{"compound": "wurtzite GaN with Ca on 25% of the cation sites and Zr on 25% of the cation sites", "system": "stress-free, one quasi-random Ga24Ca12Zr12N48 cell", "method": "r2SCAN+rVV10", "remark": "this method missed its lab check", "electronic dielectric constant in the basal plane": 6.00, "ε∞ parallel to c": 6.10}